First-principles data

1. In0.9375Ga0.0625As0.9375Sb0.0625/In0.625Al0.0625Ga0.3125As0.75Sb0.25 on InAs(001): HSE06 + spin-orbit coupling valence band offset of In<sub>0.9375</sub>Ga<sub>0.0625</sub>As<sub>0.9375</sub>Sb<sub>0.0625</sub> with respect to In<sub>0.625</sub>Al<sub>0.0625</sub>Ga<sub>0.3125</sub>As<sub>0.75</sub>Sb<sub>0.25</sub> -0.164 eV, calculated bandgap of In<sub>0.9375</sub>Ga<sub>0.0625</sub>As<sub>0.9375</sub>Sb<sub>0.0625</sub> 0.202 eV
2. SiO<sub>2</sub>(10-10) [P3<sub>2</sub>21] on top of Sr<sub>3</sub>BiN(110) [Pm-3m]: r²SCAN+rVV10 with HSE06 band edges valence band offset of SiO<sub>2</sub> with respect to Sr<sub>3</sub>BiN -4.83 eV, conduction band offset of SiO<sub>2</sub> with respect to Sr<sub>3</sub>BiN 2.31 eV
3. HfN(100) [Fm-3m]/Ag<sub>2</sub>BaS<sub>2</sub>(0001) [P-3m1]: r²SCAN+rVV10 with HSE06 band edges (remark: this method failed a lab check: a barrier's change between two metals on one substrate) n-type barrier height -0.301 eV, p-type barrier height 2.29 eV
4. TbAs(100) [Fm-3m]/NaO(10-10) [P-62m]: r²SCAN+rVV10 with HSE06 band edges (remark: this method failed a lab check: a barrier's change between two metals on one substrate; 4f levels left out) n-type barrier height 0.937 eV, p-type barrier height 3.04 eV